Computed values

Compound & Symmetry & System & Theory & Remark & Result & measured \\
\hline
Mg2LaZn4(100) surface & No. 139 & 3.5 Å thick film & HISS+SOC & - & near-Fermi-level density of states (DOS, window half-width ≈ 0.2 eV) 0.684 states/eV per atom & - \\
cadmium sulphide & No. 136 & - & Stillinger-Weber (force field) & - & K0 64 GPa & CdS (P63mc): bulk modulus 59 GPa \\
Ge2BiSb3Se8 & No. 6 & - & rev-vdW-DF2 & doubtful: the gap is so narrow that the bands may be inverted & directional harmonic mean hole mass ⟨1/mh*⟩⁻¹ 0.193 m0 & - \\
Cu2STe & No. 99 & sheet, 1-layer & LDA & doubtful & WF 6.12 eV & - \\
In3GaP2Sb2(11-20) surface & No. 160 & 8.6 Å thick film & LDA & doubtful: it includes the strain energy of another functional's geometry & γ_surf 0.59 J/m² & - \\
Cs2GeAs2 & Ibam & Se substituting for As, 1 in 12 & HSE06 & - & substitutional energy -0.38 eV & - \\
ScAu4Zn3 & No. 123 & neutral vacancy on the Zn sublattice (V_{Zn}) (site 3 of 3), 32-atom supercell, elemental reference states & OFR2 & doubtful: it includes the strain energy of another functional's geometry & formation enthalpy 0.61 eV & - \\
HfCo4Ag & F-43m & neutral N interstitial, 24-atom cell & PBEsol & - & near-Fermi-level density of states (DOS, window half-width ≈ 0.4 eV) 1.179 states/eV per atom; degree of spin polarisation around EF -48.84 %; net spin magnetization integrated over the cell 14.32 Bohr magnetons; maximum atom-resolved spin moment 1.264 Bohr magnetons & - \\
Fe2TlSnO6 & R3 & - & vdW-DF & - & near-Fermi-level density of states (DOS, window half-width ≈ 0.4 eV) 0.453 states/eV per atom; degree of spin polarisation around EF -13.32 %; maximum atom-resolved spin moment 3.726 Bohr magnetons & - \\
V3CrMn & Cmcm & (001) surface, 4.0 Å film & HSE06 & doubtful: it includes the strain energy of another functional's geometry & γ_surf 3.32 J/m² & - \\
V2Se & P4/nmm & I substituting for Se, 1 in 8 & rev-vdW-DF2 & - & near-Fermi-level density of states (DOS, window half-width ≈ 0.4 eV) 0.821 states/eV per atom & - \\
Y2RhAl8 & No. 123 & - & PET-OMat-S (machine-learned potential) & - & single-crystal elastic constant C44 61.88 GPa; Voigt-Reuss-Hill Poisson ratio ν_VRH 0.214 & - \\
tribarium silicate & No. 140 & substitutional Co impurity at the Si site (Co_{Si}), on 1 of 4 sublattice sites & PBE0 & doubtful & calculated widest gap in the density of states around EF 2.992 eV & - \\
Li2Al2Se3S & No. 5 & - & r²SCAN & - & atomic volume 22.2 A^3/atom & - \\
C14 Be2Re(10-10) surface & - & 3.8 Å thick film & HSE06 & - & calculated energy band gap 0.00 eV & - \\
Fe4Pd5(110) surface & No. 139 & 11.3 Å thick film & r²SCAN & - & WF 4.43 eV & - \\
WMnRu2 & No. 225 & substitutional Nb impurity at the W site (Nb_{W}), on 1 of 8 sublattice sites & PBEsol & - & substitutional energy -0.81 eV & - \\
Na4MgSi2Se6 & C2 & neutral Cu interstitial, 26-atom cell, from the pure elements & PBEsol & - & formation enthalpy 2.12 eV & - \\
CsKPb2Bi2 & Cm & As substituting for Bi, 1 in 12 & r²SCAN & - & b 6.968 Å; lattice parameter c 7.146 Å; doped-site bond distance d_avg, averaged over the 6 nearest neighbours 3.424 Å; change in average atomic volume -0.684 % & - \\
Ba2Pt3(110) surface & No. 64 & 9.7 Å thick film & r2SCAN+D3(BJ) & - & WF 2.77 eV & - \\
CaAuBi2 & No. 129 & neutral O interstitial (O_{i}), supercell size: 32 atoms & r²SCAN & - & displacement d_max of the most displaced host atom 0.397 Å & - \\
A15 tungsten(311) surface & - & 5.9 Å thick film & r2SCAN+SOC & - & WF 4.47 eV & W (bcc, Im-3m): work function 4.5 eV (single crystal, (311) face, probe-hole field emission microscopy) \\
gadolinium oxytelluride(101) surface & No. 139 & 3.7 Å thick film & PBEsol & - & calculated energy band gap 1.14 eV & - \\
HfZr2TiS8 & No. 6 & sheet, 1-layer & rVV10 & - & directional harmonic mean hole mass ⟨1/mh*⟩⁻¹ 0.246 m0 & - \\